First-principles data

According to r2SCAN+rVV10, a free-standing (111) film of 5 cation layers cut from cubic (Fm-3m) ZrO2 (in-plane lattice relaxed, with areas as cut, bare, held to its symmetry) (remark: not checked against measurements; keeps its phase only while its symmetry is held; the k-mesh can miss a band edge) has a mean electron affinity χ of the two faces, referenced to the bulk conduction band minimum of 3.37 eV.

At the r2SCAN+rVV10 level, an M-phase (P21/c) Hf₀.₅Zr₀.₅O₂ (111) film with 5 layers of metal ions and vacuum on both sides (Hf/Zr in alternate layers, double-sided adsorption, 2 H₂O per side, cell area 49 Å²) (remark: not checked against measurements; sensitive to the arrangement of H; the k-mesh can miss a band edge) shows an electron affinity χ referenced to the bulk CBM on the side with the higher vacuum level of 2.61 eV and a χ (bulk CBM, lower-E_vac side) of 2.57 eV.

According to HSE06 on r2SCAN+rVV10 geometries, an isolated slab with 3 metal-atom layers built from bulk ferroelectric Pca21 HfO₂ in the (001) orientation (c-axis polarization, 26 Å² cell, 2 H₂O added to each surface, 1 H⁺ relocated from the positively poled to the negatively poled surface) (remark: not checked against measurements; sensitive to the arrangement of H; the k-mesh can miss a band edge) has an electron affinity χ of the positively poled surface, referenced to the bulk conduction band minimum of 0.71 eV and a bulk-based EA of the negatively polarized surface of 0.17 eV.